First-principles data

compound, symmetry, method, optical absorption per unit volume of a small spherical particle in water between 400 and 700 nm [μm²/μm³], optical absorption per unit volume of a small spherical particle in water between 700 and 1350 nm [μm²/μm³]
LaYbZn2, Fm-3m, r²SCAN, 18, 6.2